orthorhombic GdCuGa2 [Cmmm, #65] by PBE => density of states within about 0.2 eV of the Fermi level 0.592 states/eV per atom, spin polarisation near the Fermi level -7.75 %, largest spin moment on one atom 6.822 μB
cubic ordered Ge0.5Sn0.5 [Fm-3m, #225] by rSCAN => density of states within about 0.2 eV of the Fermi level 0.514 states/eV per atom, mean Fermi velocity 13.38 10⁵ m/s